Computed values

formula	space group	system	theory	remark	result
tetragonal (P42/nmc) HfO₂:Y with Y at a cation-site fraction of 12.5% and compensating V_O at an O-site fraction of 3.12%	-	coherent with the (111) plane of the polar phase at 0% biaxial strain, in its own most stable orientation, one SQS supercell (Hf₂₈Y₄O₆₂)	GGA-PBEsol	the same calculation in r2SCAN+rVV10 missed its lab check; the tetragonal cell is distorted, and is tetragonal only on average	total energy relative to the ferroelectric orthorhombic (Pca2_1) film -6.0 meV per formula unit
unmodified tungsten (110)	-	ordered monolayer of the thiol C18H38S (R-SH → RS* + ½ H2, R = octadecyl), coverage 3.54 molecules nm⁻², 1 per surface cell	r²SCAN+rVV10 on rev-vdW-DF2 geometries	this kind of calculation missed its lab check; such changes were mostly too negative	change in work function after coating (Δφ) -2.24 eV
PH₃ on the bare Si(111) (2×2) adatom–rest-atom surface	-	associative (non-dissociative) adsorption at 0.65 nm⁻²	r²SCAN+rVV10	the gap nearly closes, so it's sensitive to the cell and method	min. d(P–Si), adsorbate P to surface Si 2.28 Å; largest change in P–H bond distance upon adsorption -0.011 Å
hydroxylated hexagonal La₂O₃(0001) surface at a coverage of 10.0 OH nm⁻²	-	C atom (in C4H10AlO; bonded to 3 H and C; one of 2 alike) of the adsorbed product of the step O-H* + AlMe2(OiPr) → O-AlMe(OiPr)* + CH4, adsorbate coverage of 0.83 per nm²	HSE06 ΔSCF on r²SCAN+rVV10 geometries	not checked against measurements; one of several forms of this termination; the surface is metastable, as it has a lower form; the product may have lower forms; a little less sure, as it converged slowly	chemical shift of the C 1s binding energy against C with 3 H and one C as neighbours in the free AlMe2(OiPr) molecule -1.28 eV
Al₃Nb	I4/mmm, No. 139	Hf diffusion by exchange with a vacancy, Al-substitutional, in a pair with V_Al, rich limits at Δμ_i = 0 or zero vacancy formation energy, whichever is reached first, without other compounds	RPBE on r²SCAN geometries	the same calculation in r2SCAN missed its lab check; an upper bound; diffusion in real samples may be far faster	activation energy for diffusion including vacancy formation in the niobium-rich limit 2.51 eV; activation energy for diffusion including vacancy formation in the aluminum-rich limit 3.07 eV
cyclo[CH₂CH₂CH₂CHCH₂CH₂CHCH]* on Al/Cu-terminated η2 CuAl (001) (cell axes b < c < a)	-	-	RPBE//rev-vdW-DF2	the same calculation in rev-vdW-DF2 missed its lab check	formation energy (reference species: CH₄(g), H₂(g)) 8.75 eV
gaseous Cu(dmae)2⁺	-	singlet, cation of: bis(2-dimethylaminoethoxo)copper	ωB97X-D3(BJ)	-	centre-to-ligand Cu–O distance 1.790 Å; centre-to-ligand Cu–N distance 1.929 Å; N–Cu–N angle 177 °; θ_min(N–Cu–O) 89 °; ∠(N–Cu–O)_max 91 °; O–Cu–O angle 179 °
monoclinic O₂Zr	-	F–La complex (F(O)–La(Zr)), charge +1, spin 1/2, on the O site with 3 Zr at a mean 2.09 Å, about C1 symmetry, nucleus: O with 1 O at 2.10 Å and 4 Zr at 2.22 to 2.47 Å, 2.1 Å from the atom with the most spin	DD-PBE0 on HSE06 geometries	a lower, rearranged state exists	Fermi contact hyperfine coupling a_iso of ¹⁷O -67.6 MHz; anisotropic part b of the ¹⁷O hyperfine interaction (A∥ = a_iso + 2b) -73.3 MHz; ¹⁷O nuclear quadrupole coupling e²Qq/h -7.17 MHz; ∫(ρ↑ − ρ↓) dV over the atom's Voronoi cell 0.455 electrons